PtSeS (space group P2/m) by HSE06+D3(BJ) (remark: doubtful: it includes the strain energy of another functional's geometry) => formation energy referenced to the R$\bar{3}$m phases of PtS$_2$ and PtSe$_2$ 5.298 meV atom⁻¹